First-principles data

Crystal; Symmetry; System; Theory; Remark; Result
O-vacancy defect near the interface of an amorphous La₂O₃ film on amorphous HfO₂; -; 5.8 Å into the amorphous La2O3 from interface 2, at a site bonded to 4 La, Fermi level at the VBM of amorphous La2O3, against O2 molecules; HISS; "one site in one model; not converged with the cell's size; not checked against measurements"; defect formation energy in charge state +1 2.17 eV
vacuum-separated Hf₀.₅Zr₀.₅O₂ (101) slab containing 6 cation planes and constructed from the tetragonal structure (space group P42/nmc); -; indexed on a 3.6 × 3.6 × 5.2 Å cell, Hf and Zr in alternate planes, bare, doped with 2 Dy for Hf and 1 O vacancy per 45 Å² cell, dopants in the second cation layer; r2SCAN+rVV10; not checked against measurements; "incorporation energy per Dy dopant from C-type Dy₂O₃, with monoclinic HfO₂ as by-product -0.723 eV per Dy; change in the vacuum level difference across the slab relative to the undoped slab (surface closer to the dopants minus surface farther away) -1.09 eV"
bare bixbyite Y2O3(111); -; "etch step *OH + *OH → *O + H2O(g) (H2O forming from OH and a neighbouring OH; once the site has reacted with 2 HBr), 1.94 nm² cell"; rev-vdW-DF2//r2SCAN+rVV10; "not checked against measurements; the initial surface may have a lower form"; "ΔE_r (final state: separated products) 3.28 eV; ΔE_r with products still adsorbed 1.98 eV"
ordered Mg₀.₂₅Zn₀.₇₅Se; P-43m; Zr_Zn, an ordered alloy; HSE06; -; FWHM at 300 K of the luminescence from hole capture by a centre of charge +1 0.34 eV
WC; P-6m2; Pt diffusing by the vacancy mechanism, on C's site, paired with a vacancy of C; PBEsol on r2SCAN geometries; "the same calculation in r2SCAN missed its lab check; an upper bound"; Q at fixed vacancy concentration 2.80 eV
Si₀.₅Ge₀.₅(100)-2×1 with one H saturating the dangling bond of each dimer atom; -; "etch step (*Si)Si(OH)3 + H2O(g) → *SiH + Si(OH)4(g) (H2O breaking the last Si-Si back bond; once the site has reacted with 2 H2O), at the Si that starts bonded to O at 1.63, O at 1.64, O at 1.64 and Si at 2.35 Å, whose 2.35 Å bond breaks, 1.22 nm² cell"; RPBE//r2SCAN+rVV10; "not checked against measurements; may include the relief of strain in an etched pit; one random arrangement of the alloy"; "reaction energy from separated reactants to separated products -1.52 eV; energy change on forming the adsorbed products from the separated reactants -1.25 eV; E_des of the gaseous product -0.27 eV"
amorphous In-Ga-Zn oxide (In:Ga:Zn = 3:1:2); -; "In atom (bonded to 5 O; 3.76 Å from the defect) at interstitial H (charge +1; as a hydroxyl; nearest metals In at 2.4 Å, In at 2.4 Å, Ga at 2.4 Å, Zn at 2.6 Å and Zn at 3.2 Å)"; r2SCAN; "such values missed their lab check, which had only other elements; a learned potential made the glass"; "¹¹⁵In quadrupolar coupling constant C_Q 112 MHz; asymmetry parameter of the nuclear quadrupole interaction 0.31"
NbSi₂; P6₂22; C_Si; r2SCAN; "not checked against measurements; only metastable, as the same atoms are lower as a pair"; "defect formation energy relative to the lowest-energy C site at the Nb-rich limit where a native defect becomes spontaneous 0.16 eV; defect formation energy relative to the lowest-energy C site at the Si-rich limit where a native defect becomes spontaneous 2.67 eV"
zinc-blende BN; -; Mn_B, net spin 1 μB at charge +1 and 2 μB at charge 0, in a metastable form at charge 0; DD-r2SCAN; a lower electronic state was found; "total mass-weighted distortion ΔQ (+1/0) 1.29 amu^½ Å; largest shift in atomic position between the relaxed +1 and 0 charge states 0.13 angstrom"
F at the Σ5 (210)[001] symmetric tilt grain boundary in bcc W; -; one solute atom per 0.90 nm²; PBEsol; the same calculation in r2SCAN missed its lab check; lowest segregation energy, referenced to a substitutional site in bulk W (negative values favour segregation) -3.16 eV
reaction Cu(Me-amd)* → Cu(CH3NC(CH3)NCH2)* + H* on Al-terminated θ-CuAl2(001) precovered with 15.7 Al per nm²; -; 1.46 nm² cell, Me-amd: N,N'-dimethylacetamidinate; rev-vdW-DF2; "this method missed its lab check on clean surfaces' barriers; the surface itself rearranges; an adsorbed state may be short-lived; no saddle was found on the path"; top of the proposed energy profile, referenced to the adsorbed reactant 1.51 eV
amorphous InGaZnO_x (In/Ga/Zn molar ratio 2/3/1); -; In atom (bonded to 5 O at 2.04 to 2.32 Å), defect-free, quenched sample 4; LAK on r2SCAN geometries; "such values missed their lab check, which had only other elements; a learned potential made the glass"; ¹¹⁵In quadrupolar coupling constant C_Q -53 MHz